sinoite (Si2ON2), Si-site P / r2SCAN / nearest-neighbour P–N distance, charge state -3: 1.74 Å / Δr(P) from the lattice site, q = -3: 0.59 Å